{"formula": "MgBeF4", "sg": "Ia-3d", "xc": "r2SCAN", "B_0 [GPa]": 85}
{"formula": "Hf2Ta2O9", "sg": "Ima2", "xc": "r2SCAN", "electronic dielectric permittivity ε_el (r2SCAN meta-GGA)": 5.39}
{"formula": "PdPt3Bi4", "sg": "P-3m1", "xc": "PBEsol", "density [g/cm^3]": 14.10, "E_compound − E_competing phases [meV/atom]": 2, "DOS(E_F) [per eV per atom]": 0.48}
{"formula": "Sc4Ag3Ga", "sg": "P4/mmm", "case": "(101) surface plane", "xc": "r2SCAN", "work function Φ [eV]": 3.23}
{"formula": "Fe5Co2Pd5", "sg": "P4/mmm", "xc": "r2SCAN", "V/N [Å³/atom]": 13.2}
{"formula": "Rh2(SO4)3 (dirhodium trisulfate)", "sg": "R-3", "case": "(01-12) surface plane", "xc": "r2SCAN+rVV10", "semilocal electron affinity χ = E_vac − E_C [eV]": 5.97, "VBM depth below vacuum (semi-local functional) [eV]": 7.99}
{"formula": "GeIr2O6", "sg": "Cmmm", "xc": "r2SCAN", "magnetic moment per atom [μB/atom]": 0.00}
{"formula": "Ga2V4O9", "sg": "P-3c1", "xc": "r2SCAN", "remark": "the magnetic order is undecided", "max. atomic moment [Bohr magnetons]": 1.46, "magnetization [T]": 0.00}